DFT-LDA run on Pt3Al (space group Pm-3m), +0.8% biaxial strain in the (110) plane finished: lowest optical phonon at the zone centre (negative if imaginary) = 100.9 cm⁻¹
DFT (PBEsol) run on Cr2RuIr5 (space group I4/mmm) finished: density of states within about 0.4 eV of the Fermi level = 0.808 states/eV per atom, spin polarisation near the Fermi level = 29.59 %, shear modulus (Hill average) = 235.6 GPa, Young's modulus (Hill average) = 575.0 GPa, highest zone-centre vibration of the computed cell = 244.2 cm⁻¹, largest spin moment on one atom = 1.465 μB